Simulation summary

compound; space group; system; theory; result
cubic BN; -; -1% biaxial strain parallel to (111); SevenNet-0 (machine-learned potential); "strain energy 3.332 meV per atom; mean in-plane stress σ∥ (positive = tensile) -9.156 GPa"
C; R-3m; -1.5% biaxial strain parallel to (0001); DFT-LDA; "strain energy 16.56 meV per atom; mean in-plane stress σ∥ (positive = tensile) -20.48 GPa"
Li3Sb; Fm-3m; -0.8% uniaxial strain along [110]; MACE-MPA-0 (machine-learned potential); "strain energy 0.233 meV per atom; axial stress under uniaxial loading (tensile positive) -0.529 GPa"
cubic BaF₂; -; [110] axis strained uniaxially by -1.5%; DFT-LDA; "strain energy 1.091 meV per atom; axial stress under uniaxial loading (tensile positive) -1.109 GPa"
SnSi₅; I-4m2; +1.5% biaxial strain parallel to (001); r2SCAN meta-GGA; "strain energy 4.748 meV per atom; mean in-plane stress σ∥ (positive = tensile) 2.237 GPa"
anatase TiO₂; -; +2% biaxial strain parallel to (001); Buckingham (force field); "strain energy 11.54 meV per atom; mean in-plane stress σ∥ (positive = tensile) 7.922 GPa"
Ge3Si; P-4m2; +3% uniaxial strain along [001]; Tersoff (force field); "strain energy 6.836 meV per atom; axial stress under uniaxial loading (tensile positive) 3.348 GPa"
ordered Ge₀.₂₅Si₀.₇₅; P3m1; -0.8% biaxial strain parallel to (0001); DFT (PBEsol); "strain energy 1.822 meV per atom; mean in-plane stress σ∥ (positive = tensile) -1.763 GPa"
SrZn₂Sb₂; P-3m1; +4.5% biaxial strain parallel to (0001); r2SCAN meta-GGA; "strain energy 30.99 meV per atom; mean in-plane stress σ∥ (positive = tensile) 3.695 GPa"
GaSb; -; [111] axis strained uniaxially by +1.5%; r2SCAN meta-GGA; "strain energy 1.835 meV per atom; axial stress under uniaxial loading (tensile positive) 1.461 GPa"
zinc-blende AlP; F-43m; +2.25% shear strain between [001] and [110]; DFT (PBEsol); "strain energy 1.918 meV per atom; shear stress σs 1.333 GPa"
antifluorite Li₂Te; -; +2.4% strain along [111], no Poisson relaxation; PET-OMAD-S+D3(BJ) (machine-learned potential); "strain energy 2.169 meV per atom; axial stress under uniaxial loading (tensile positive) 1.324 GPa"